With HSE06, we obtain for a (001) thin film of YZn3 (≈10-Å-thick layer) a work function φ of 3.2 eV.
With rev-vdW-DF2, we obtain for the (010) surface of Sc5As4Se in Immm (8.1 Å film) a mean density of states in a window of roughly ±0.2 eV centred on EF of 0.275 states/eV per atom.
Calculations on a Ga-for-Ge substitution (8-fold site) in Y4Ni2SnGe4 in No. 2 (1 out of 12) with PBEsol yield a mean density of states in a window of roughly ±0.4 eV centred on EF of 0.464 states/eV per atom.
Calculations on Nb4GeC2Sb in No. 187 with HSE06 yield a mean density of states in a window of roughly ±0.2 eV centred on EF of 0.431 states/eV per atom.
With r2SCAN+D3(BJ), we obtain for a 2D sheet of NbMoS2Se2 in No. 12 (number of layers: 1) an E_form of -0.9 eV atom⁻¹.
With HSEsol, we obtain for the (001) surface of AgBS2 in No. 15 (film thickness 4.6 Å) an EA of 3.5 eV.
Calculations on a Ni-for-Pt substitution in Ru6Pt in No. 164 (dopant: Ni, 12.5%) with PBEsol yield a mean density of states in a window of roughly ±0.4 eV centred on EF of 0.899 states/eV per atom.
Calculations on VSn3S3Se5 in No. 6 with optPBE-vdW yield a mean density of states in a window of roughly ±0.4 eV centred on EF of 0.349 states/eV per atom, an electron spin polarization in an energy window around EF of 39.79 % and a maximum atom-resolved spin moment of 0.890 μB.
With HSE06, we obtain for neutral interstitial H in MgZn6Se7 in No. 160 (42 atoms per supercell) (remark: doubtful) a calculated widest gap in the density of states around EF of 2.352 eV, a net spin magnetization integrated over the cell of 0.000 μB and a maximum atom-resolved spin moment of 0.052 μB.
Calculations on a neutral Al-on-Ba antisite defect (14-fold site) in Ba5Al6 in No. 187 (33-atom supercell, Al-rich conditions) with PBEsol yield a defect formation enthalpy ΔHf of 1.1 eV.
With SG4, we obtain for K2AlF6 in P-3m1 (remark: doubtful: it includes the strain energy of another functional's geometry) an E_form of -2.8 eV atom⁻¹.
Calculations on Zr3TiTe8 in R-3m with r2SCAN+D3(BJ) yield a volume of 31 Å^3/atom.